[r²SCAN] monoclinic NbSbO5 [C2/c]: net spin moment = 0.00 μB per atom
[rev-vdW-DF2] orthorhombic GeH3Cl (monochlorogermane) [Cmc2_1]: formation energy = -0.21 eV/atom